amorphous oxide with a metal composition of In:Ga:Zn = 2:1:1, O atom (bonded to 2 In and 1 Zn at 1.95 to 2.16 Å), defect-free quenched configuration #3 | LAK on r2SCAN geometries (remark: such values missed their lab check; a learned potential made the glass) | C_Q (e²qQ/h) of ¹⁷O: 1.99 MHz
amorphous oxide with a metal composition of In:Ga:Zn = 10:1:1, O atom (bonded to 3 In; 3.26 Å from the defect) at an O vacancy holding two H (charge 0; as two H on metals; the missing O was bonded to 3 In and 1 Zn; nearest metals In at 2.1 Å, In at 2.2 Å, Zn at 2.3 Å, In at 3.1 Å and In at 3.2 Å) | r2SCAN (remark: such values missed their lab check; a learned potential made the glass) | C_Q (e²qQ/h) of ¹⁷O: 3.76 MHz | η (EFG): 0.65